Computed values

DFT (r2SCAN) gives CrFe [P4/nmm, no. 129] a mean Bader basin volume V_Bader of Cr of 12.1 Å³ and a mean Bader basin volume V_Bader of Fe of 12.6 Å³.
r2SCAN+U+rVV10 gives KYCuBr₆ [C2, no. 5] a mean Bader basin volume V_Bader of K of 22.2 Å³, a mean Bader basin volume V_Bader of Y of 14.8 Å³, a mean Bader basin volume V_Bader of Cu of 12.4 Å³ and a mean Bader basin volume V_Bader of Br of 39.7 Å³.